Calculated properties

* CuAu-ordered AlGaAs2 (P-4m2): PET-OMat-S (machine-learned potential) softest optical mode frequency at q = 0 (negative if unstable) 86.49 cm-1
* PdNiAg2 (Pmmm, no. 47), +1.6% biaxial strain in the (010) plane, other dimensions held: PBEsol average DOS within approximately ±0.2 eV of the Fermi level 1.024 states/eV per atom, near-EF spin polarization -60.50 %, maximum atom-resolved spin moment 0.464 μB, energy difference ΔE with respect to the unstrained lattice 7.161 meV atom⁻¹, mean in-plane stress σ∥ (positive = tensile) 4.597 GPa
* Sn2Ge3Te5 (C2/m, no. 12), +1.5% biaxial strain in the (001) plane, other dimensions held: rev-vdW-DF2 energy difference ΔE with respect to the unstrained lattice 4.678 meV atom⁻¹, mean in-plane stress σ∥ (positive = tensile) 1.590 GPa
* SnGeSiO6 (P2, no. 3): rigid-ion Morse (force field) mean atomic volume 18.0 A^3/atom
* InAlPSb (Pmm2, no. 25): PET-OMat-S (machine-learned potential) softest optical mode frequency at q = 0 (negative if unstable) 65.17 cm-1
* copper (Fm-3m, no. 225), +1.6% uniaxial strain along [110]: PBEsol average DOS within approximately ±0.2 eV of the Fermi level 0.298 states/eV per atom, Fermi velocity averaged over the Fermi surface 10.86 10⁵ m/s, energy difference ΔE with respect to the unstrained lattice 1.354 meV atom⁻¹, uniaxial stress (tension positive) 2.051 GPa
* Y3Si2F (P-4m2, no. 115): r2SCAN (remark: doubtful: it includes the strain energy of another functional's geometry) E_form -1.26 eV/atom
* Co4Ni4Si3Ge (Pm, no. 6), -2% uniaxial strain along [010]: PBE longest center-to-vertex distance in the Si coordination polyhedron 2.815 Å, strain averaged over the two transverse directions 0.793 %